DFT results

ordered PdGe0.125Si0.875 (#8) by PBEsol -> density of states within about 0.4 eV of the Fermi level 0.272 states/eV per atom